DFT results

Calculations on CsSiO6I in P312 with mBEEF yield an electron effective mass of 0.69 m_e.

With r²SCAN, we obtain for NaKC2 in Pmmn a lattice constant a of 4.322 Å, a lattice constant b of 5.361 Å, a lattice constant c of 6.886 Å, a density of 1.792 g/cm³, a mean distance to the nearest neighbour of 2.034 Å and a mean distance from K to its 10 nearest neighbours of 3.245 Å.